Ag$_2$HgSiTeSe$_3$ (Pmn2$_1$, orthorhombic) by DFT-LDA (remark: doubtful: it includes the strain energy of another functional's geometry) → ΔE$_{mix}$ vs. Pmn21 Ag$_2$HgSiTe$_4$ and Pmn21 Ag$_2$HgSiSe$_4$ 12.47 meV atom⁻¹
Ba3O2S (P-3m1) by TASK → m$_h$* (harmonic average over directions) 1.005 m_0
Ag$_2$ZnSiS$_4$ (Pc, monoclinic), under uniaxial strain of -2% in the [001] direction by r²SCAN (remark: without LO-TO splitting) → maximum zone-center phonon frequency (no LO-TO splitting) 521 cm-1
CaSWO$_6$ (P3, trigonal) by r²SCAN → average volume per atom 13.5 Å3/atom